Formula, Method, Shortest bond from adsorbate C to surface Ir [Å], Shortest bond from adsorbate O to surface Ir [Å], Longest C-H bond length within the adsorbate [Å], C-C bond length within the adsorbate [Å], C-O bond length within the adsorbate [Å]
adsorbed CH2CH(CH)O on Ir(100), rev-vdW-DF2, 2.02, 2.04, 1.11, 1.52, 1.48